DFT results

Compound; Symmetry; System; Theory; Remark; Result; observed
kagome-staircase nickel orthovanadate; -; Li replacing vanadium (Li_V), 1 in every 4 substituted; DFT (r2SCAN); -; substitution energy E_sub 7.31 eV; -
TlAt; Fm-3m; (001) surface, 10.5 Å film; HISS; doubtful: it includes the strain energy of another functional's geometry; surface energy σ 0.08 J/m^2; -
(100) Ti3Ru surface; Immm, orthorhombic; slab thickness = 9.2 Å; PET-OMAD-S (machine-learned potential); -; surface energy σ 2.39 J/m^2; -
Ca3Pt2Ni7; R-3m; neutral Ca vacancy (16-fold site), 36-atom cell; hybrid DFT (HSE06); doubtful; net magnetic moment of the simulation cell (spin only) 14.24 μ_B; -
ScZrGe4; Amm2, orthorhombic; -; PET-MAD-S 1.6 (machine-learned potential); -; E_form -0.62 eV per atom; -
MoCo6Al; P-6m2, hexagonal; Mn replacing Co (Mn_Co) (site 2 of 2), 1 in every 18 substituted; PET-OMat-S (machine-learned potential); -; substitution energy E_sub 0.12 eV; -
Ni6InSn; P-6m2, hexagonal; -; DFT (r2SCAN); -; "lattice parameter a 5.268 angstrom; cell length c 4.193 angstrom; mass density 9.649 g/cm3; nearest-neighbor distance averaged over all atoms 2.530 angstrom; mean Ni–neighbor distance (12 nearest neighbors) 2.605 angstrom"; -
(010) Au3In2Bi surface; Cmcm, orthorhombic; slab thickness = 7.7 Å; DFT (LDA); doubtful: it includes the strain energy of another functional's geometry; surface energy σ 0.93 J/m^2; -
ZrMo4; -; (100)-oriented film, ~7 Å thick ({210} of the parent cubic lattice), outermost Mo replaced by Cr; optPBE-vdW; doubtful; DOS near EF (about ±0.2 eV) 1.120 states/eV per atom; -
chalcopyrite silver aluminum diselenide; I-42d, tetragonal; Fe replacing Al (Fe_Al), 1 in every 8 substituted; r2SCANh; -; "computed width of the largest electronic gap close to EF 1.646 eV; computed energy separation between the highest filled and lowest empty states 1.646 eV; net magnetic moment of the simulation cell (spin only) 5 μ_B; maximum site-projected spin moment 3.825 μ_B"; undoped AgAlSe2 (chalcopyrite, I-42d): band gap 2.55 eV
(100) CeRh2B2C surface; I4/mmm, tetragonal; slab thickness = 3.8 Å; DFT (r2SCAN); doubtful: the average over energy may be far from the value at the Fermi level itself, and can even change the other way; DOS near EF (about ±0.2 eV) 1.695 states/eV per atom; -
Si11C; P-4m2, tetragonal; neutral C vacancy (V_C), 48 atoms/cell; vdW-DF3-opt2; -; DOS near EF (about ±0.4 eV) 0.091 states/eV per atom; -
Ir6Pt4NiPd; P-1, triclinic; -; SevenNet-l3i5 (machine-learned potential); -; average volume per atom 14.7 Å³/atom; -
(100) Ba2MgB2S6 surface; C2/m, monoclinic; slab thickness = 14.9 Å; DFT-PBEsol; -; surface energy σ 0.47 J/m^2; -
MgCdZn2Se2S2; Cm, monoclinic; -; hybrid DFT (HSE06); doubtful: it includes the strain energy of another functional's geometry; alloy formation enthalpy from the R3m parent compounds MgCdZn2S4 and MgCdZn2Se4 5.798 meV per atom; -
A15 Mo3Al; Pm-3n; Ge substituting for Mo, 1 in 24; optB88-vdW; -; DOS near EF (about ±0.4 eV) 0.530 states/eV per atom; -